α-cristobalite SiO₂(101) surface with 4.9 single silanol groups per nm², O atom (in C2H4O; bonded to C, and to Si of the surface) of reacted MeCHO (turned into C2H5O2 (with OH from the slab, on Si)), at a coverage of 0.61/nm² by r2SCAN+rVV10 (remark: other products may be lower) => bond length O-C 1.42 Å, bond length O-Si (to the surface) 1.61 Å, height above the adsorbate-free surface's top heavy atom -0.5 Å